With vdW-DF2, we obtain for a neutral C interstitial in RuPt4NiGe4 (space group Amm2) (30-atom cell) a near-Fermi-level density of states (DOS, window half-width ≈ 0.4 eV) of 0.461 states/eV per atom. With HSE06, we obtain for W_Ta in Ge1 Mn1 Ta1 (space group P-62m, no. 189) (1 out of 9) a near-Fermi-level density of states (DOS, window half-width ≈ 0.4 eV) of 0.375 states/eV per atom, a spin polarization around the Fermi energy of 28.55 %, a total spin moment per cell of 29.14 μ_B and a maximum local spin moment of 3.616 μ_B. With r2SCAN, we obtain for SmZn2Al2 (space group I4/mmm) (remark: not the ground state) a near-Fermi-level density of states (DOS, window half-width ≈ 0.4 eV) of 0.901 states/eV per atom, a spin polarization around the Fermi energy of 62.98 % and a maximum local spin moment of 5.602 μ_B. With HSE12, we obtain for Bi1 In2 Ni3 (space group P-6m2, no. 187) a near-Fermi-level density of states (DOS, window half-width ≈ 0.4 eV) of 0.276 states/eV per atom. With r²SCAN-L, we obtain for Al_Ga in Ga1 Ir3 Si4 Y2 (space group P-4m2, no. 115) (1 out of 4) a near-Fermi-level density of states (DOS, window half-width ≈ 0.4 eV) of 0.461 states/eV per atom. With HSEsol, we obtain for ScZnGa5 (space group P4/mmm) a near-Fermi-level density of states (DOS, window half-width ≈ 0.4 eV) of 0.296 states/eV per atom. With HSEsol, we obtain for V_Cu^{0} (next to 2 Au and 10 Cu) in Au1 Cu5 (space group P-62m, no. 189) (36-site supercell) a near-Fermi-level density of states (DOS, window half-width ≈ 0.4 eV) of 0.232 states/eV per atom. Calculations on H_i^{0} in Ag1 Au2 Pd4 (space group P1, no. 1) (28-site supercell) with HSE06 yield a near-Fermi-level density of states (DOS, window half-width ≈ 0.4 eV) of 0.525 states/eV per atom. With PBEsol, we obtain for Ag_Mn in τ-manganese aluminum (space group P4/mmm, no. 123) (1 out of 16) a near-Fermi-level density of states (DOS, window half-width ≈ 0.4 eV) of 0.593 states/eV per atom, a spin polarization around the Fermi energy of -40.47 % and a maximum local spin moment of 2.347 μ_B. Calculations on K1 Li2 Ni1 O2 (space group I4/mmm, no. 139) with r2SCAN (remark: doubtful: the average over energy may be far from the value at the Fermi level itself, and can even change the other way) yield a near-Fermi-level density of states (DOS, window half-width ≈ 0.4 eV) of 0.437 states/eV per atom. Calculations on Ag_Ni (next to 12 Ni) in Cr1 Ni7 (space group Fm-3m, no. 225) (1 out of 28) with r²SCAN+rVV10 yield a near-Fermi-level density of states (DOS, window half-width ≈ 0.4 eV) of 1.181 states/eV per atom, a spin polarization around the Fermi energy of -25.75 %, a total spin moment per cell of 27.63 μ_B and a maximum local spin moment of 2.781 μ_B. Calculations on Mo_i^{0} in Ba1 Mo1 O3 (space group P63/mmc, no. 194) (40-site supercell) with r2SCAN yield a near-Fermi-level density of states (DOS, window half-width ≈ 0.4 eV) of 0.362 states/eV per atom.